compound  case  theory  remark  core-level Zr 3d5/2 binding-energy shift (relative to Zr bonded to 4 N in gaseous Zr(NMe2)4) [eV]  final-state (screening) part of the Zr 3d5/2 shift (relative to Zr bonded to 4 N in gaseous Zr(NMe2)4) [eV]
bare Ge(100), with buckled dimers (p(2×2))  Zr atom (in C6H18N3Zr; bonded to 3 N, and to 2 Ge of the surface) of the adsorbed product of the step Zr(NMe2)4 → Zr(NMe2)3* + NMe2*, coverage 0.78 per nm²  r²SCAN ΔSCF on r²SCAN+rVV10 geometries  not checked against measurements; the product may have lower forms; less sure, as electrons probably drifted into a level that the hole pulls down; less sure for a transition metal in a compound  0.18  -2.05